Computed values

r2SCAN gives Ti3Fe4Ga (space group P4/mmm) (+1.5% biaxial strain in the (001) plane) an elastic strain energy of 6.812 meV/atom and a mean in-plane stress σ∥ (positive = tensile) of 6.247 GPa.
BLYP predicts that Ni3GaC (space group Pm-3m) has a volume of 11.5 Å³ per atom.